DFT results

r²SCAN+rVV10 gives the band of the O-H stretch of weakly hydrogen-bonded OH bonded to Hf and Si (one mode per cell) at the reacting site after the step Hf-O-H* + TiCl4 → Hf-O-TiCl3* + HCl (earlier: HfCl4 binds at O-H and loses Cl as HCl, then H2O replaces the grafted group's Cl with OH, releasing HCl (three times)) on SiO₂(101) (α-cristobalite, 4.9 single silanols/nm²) (1.6 nm² supercell) (remark: such values missed their lab check in r2SCAN+rVV10; the product may have lower forms) a harmonic wavenumber of 3536 cm⁻¹ and a harmonic frequency with H replaced by D of 2576 cm⁻¹. r²SCAN+rVV10 predicts that the band of the symmetric N-H stretch of NH2 bonded to Hf (the lower in wavenumber of 2 such; one mode per cell) at the reacting site before the step N-HfCl(NH2)2* + NH3 → N-Hf(NH2)3* + HCl (earlier: HfCl4 binds at N-H and loses Cl as HCl, then NH3 replaces the grafted group's Cl with NH2, releasing HCl (twice)) on NH₂/NH-terminated β-Si₃N₄(0001) (6.0 NH₂ nm⁻², 6.0 NH nm⁻²) (1.5 nm² supercell) (remark: such values missed their lab check in r2SCAN+rVV10) has a harmonic wavenumber of 3422 cm⁻¹, an anharmonic wavenumber ν̃_anh (Morse approximation) of 3263 cm⁻¹ and a harmonic frequency with H replaced by D of 2475 cm⁻¹. r²SCAN+rVV10 predicts that the band of the O-H stretch of weakly hydrogen-bonded OH bonded to two Al (one mode per cell) at the reacting site after the step O-H* + MoOCl4 → O-MoOCl3* + HCl on hydroxylated α-Al₂O₃(0001) surface with 15.3 bridging OH groups per nm² (1.4 nm² supercell) (remark: such values missed their lab check in r2SCAN+rVV10; the product may have lower forms) has a harmonic wavenumber of 3707 cm⁻¹ and a harmonic frequency with H replaced by D of 2699 cm⁻¹. RPBE at r²SCAN's lattice gives the N_{O}-Sr_{Hf} complex in polar orthorhombic hafnium dioxide in Pca2₁, orthorhombic (charge +2, at a 3-fold site of O, C1 symmetry, local vibrational mode: the 2nd highest of 2, an asymmetric O-N-O stretch) (remark: its lab check passed, but had no case like this) a harmonic wavenumber of 928 cm⁻¹. GGA-PBEsol gives the band of the Ga-N stretch of NH2 bonded to Ga (one mode per cell) at the reacting site after the step N-H* + SiMe3(NMe2) → N-SiMe3* + HNMe2 on NH₂/H-terminated GaN(101̄0) (one NH₂ on each surface Ga, one H on each surface N) (1.0 nm² supercell) (remark: another conformer than in r2SCAN+rVV10; the product may have lower forms) a harmonic wavenumber of 582 cm⁻¹. r²SCAN+rVV10 gives a gain peak (mostly the Ge-H stretch of GeH bonded to three Ge; the lower in wavenumber of 2 such) in the infrared difference spectrum (after less before, reacting groups only, field normal to the surface, 20 cm-1 line width) of the step Ge-H* + SiMe3(NMe2) → Ge-SiMe3* + HNMe2 on Ge(111), with one H on each top Ge atom (1.2 nm² cell) (remark: the product may have lower forms) a harmonic wavenumber of 2026 cm⁻¹. r²SCAN+rVV10 predicts that a gain peak (mostly the rock of CH3 bonded to O) in the infrared difference spectrum (after less before, reacting groups only, field normal to the surface, 20 cm-1 line width) of the step Si-H* + SiPh(OMe)3 → Si-SiPh(OMe)2* + MeOH on H-saturated Si(100)-2×1 (two H per dimer, one on each Si) (1.2 nm² supercell) (remark: the product may have lower forms) has a harmonic wavenumber of 1198 cm⁻¹. GGA-PBEsol gives the band of the scissor of NH2 bonded to two Mo (2 modes per cell) at the reacting site after the step N2H4 → NH2* + NH2* (N2H4 dissociates at its N-N bond) on bare molybdenum (110) substrate (1.1 nm² supercell) (remark: such values missed their lab check in r2SCAN+rVV10; the product may have lower forms) an intensity-weighted band center in the harmonic approximation of 1455 cm⁻¹. GGA-PBEsol predicts that the band of the bend of OH bonded to two La (mixed with the bend of OH bonded to three La; one mode per cell) at the reacting site after the step O-H* + HfCl4 → O-HfCl3* + HCl on hydroxylated hexagonal La2O3(0001), with 10.0 OH per nm² (1.2 nm² cell) (remark: such values missed their lab check in r2SCAN+rVV10; one of several forms of this termination; the product may have lower forms; less sure, as it couples to atoms that were held) has a harmonic wavenumber of 521 cm⁻¹. PBEsol at r²SCAN's lattice gives the Si_{C}-Si_{C} complex in 4H-carborundum (4H polytype, charge +1, Cs symmetry, local vibrational mode: the 3rd highest of 3, in a phonon gap) (remark: its lab check passed, but had no case like this) a harmonic wavenumber of 629 cm⁻¹. GGA-PBEsol gives the band of the O-H stretch of weakly hydrogen-bonded OH bonded to Ga (one mode per cell) at the reacting site before the step O-H* + Si2Cl6 → O-Si(SiCl3)Cl2* + HCl (SiCl3 = trichlorosilyl) on InGaZnO₄ (amorphous, surface OH: 6.9 nm⁻²) (1.2 nm² supercell) (remark: such values missed their lab check in r2SCAN+rVV10; one small patch, and a learned potential made the glass) a harmonic wavenumber of 3478 cm⁻¹. r²SCAN+rVV10 predicts that the band of the antisymmetric N-C stretch of CH3 bonded to N (the higher in wavenumber of 2 such; 2 modes per cell) at the reacting site after the step Ti(NMe2)4 → Ti(NMe2)3* + NMe2* on Ru(0001) with 0.25 ML of O in hcp hollows, (2×2) (1.0 nm² supercell) (remark: such values missed their lab check in r2SCAN+rVV10; the product may have lower forms) has an intensity-weighted band center in the harmonic approximation of 1162 cm⁻¹ and a harmonic frequency with H replaced by D of 1153 cm⁻¹.